First-principles data

With DFT-HSE06, we obtain for the magnesium-fluorine pair (Mg_Si–F_C) in 4H-carborundum (4H polytype, charge 0, spin 1/2, on the hexagonal site of C and the quasi-cubic site of Si, about C1 symmetry, nucleus: Si with 4 C at 1.86 to 1.89 Å, 2.93 Å from the atom with the most spin) (remark: this charge is never the stable one) an atomic spin population (Voronoi partitioning) of 0.019 electrons, a Ns↑ − Ns↓ in the atom's PAW sphere of 0.003 electrons, an integrated p spin density inside the atomic PAW sphere of 0.004 electrons and a d-projected spin magnetization within the atom's PAW sphere of 0.005 electrons.

With collision-limit rate theory on PW6B95-D3(BJ)//ωB97X-D3(BJ), we obtain for the protolytic elimination of HF from GaF3 + CH3CH2OH to form Ga(CH3CH2O)F2 in the gas phase (remark: the same calculation in ωB97M-V missed its lab check on rates; no saddle was found, and the real rate may be far lower; the pair may be trapped as a complex) a common logarithm of an upper bound on the second-order rate coefficient in cm³ molecule⁻¹ s⁻¹ at 100 °C in the infinite-pressure limit of -12.0, a common logarithm of an upper bound on the second-order rate coefficient in cm³ molecule⁻¹ s⁻¹ at 200 °C in the infinite-pressure limit of -11.6, a common logarithm of an upper bound on the second-order rate coefficient in cm³ molecule⁻¹ s⁻¹ at 300 °C in the infinite-pressure limit of -11.3 and a common logarithm of an upper bound on the second-order rate coefficient in cm³ molecule⁻¹ s⁻¹ at 400 °C in the infinite-pressure limit of -11.1.